{"compound": "S diffusion along the (11-21)[1-100] symmetric tilt grain boundary in hcp Ru", "method": "DFT (r2SCAN)", "remark": "this method missed its lab check", "segregation energy, E_seg, with respect to the most stable bulk site in Ru (negative for attraction) [eV]": -1.40}
{"compound": "Ti diffusion along the coincidence interface of Ru(0001) with N-terminated TiN(111)", "system": "matched at 16:13 surface cells, rotated by 13.9°, TiN strained by 0.3% and 0.3%", "method": "RPBE", "remark": "the same calculation in r2SCAN missed its lab check; an idealized interface", "segregation energy, E_seg, with respect to the most stable bulk site in Ru (negative for attraction) [eV]": -2.07}